Sr16Cu7CrO28 (P1) by r2SCAN+U → formation energy per atom -2.30 eV atom⁻¹
Mn2P5O16 (P2/c) by r2SCAN → formation energy per atom -2.24 eV atom⁻¹
tetragonal BaSe2S (P-421m, #113) by r2SCAN+rVV10 → formation energy per atom -1.24 eV atom⁻¹
cubic CsVN2 (Fd-3m, #227) by r2SCAN → formation energy per atom -0.97 eV atom⁻¹
rhombohedral WGa31Sb8As24 (R3m, #160) by r2SCAN+rVV10 → formation energy per atom -0.30 eV atom⁻¹
monoclinic Hf5NbN6 (C2/m, #12) by PBEsol → formation energy per atom -1.77 eV atom⁻¹
monoclinic CrCu47Sn16 (Cm, #8) by r2SCAN → formation energy per atom 0.04 eV atom⁻¹
cubic Tm3Au3Bi4 (I-43d, #220) by r2SCAN → formation energy per atom -0.68 eV atom⁻¹